crystal, space group, system, functional, remark, highest optical phonon frequency at Γ [cm-1]
tetragonal WHfCN, P4/mmm, -, PBEsol, without LO-TO splitting, 604
tetragonal RuPt₂Ni, P4/mmm, uniaxial strain ∥ [110]: -1.2%, PBE, without LO-TO splitting, 211
B20 cobalt monogermanide, P2₁3, under 10 GPa, PBE, without LO-TO splitting, 310
hexagonal ScAl₂N₃, P6₃mc, sheared by +3.38% between the [11̄00] and [112̄0] axes, r2SCAN, without LO-TO splitting, 840